Simulation summary

[HSE06] Lu2O4Sr in Cmcm: V/N = 14.2 Å³/atom
[PBE] La2Os2Br in R-3m: V/N = 27.6 Å³/atom
[r²SCAN+rVV10] Ni2TaTe2S in P21/m: net magnetization = 0.00 μB/atom
[HSE06] Li3SbSe4 in I-42m: net magnetization = 0.00 μB/atom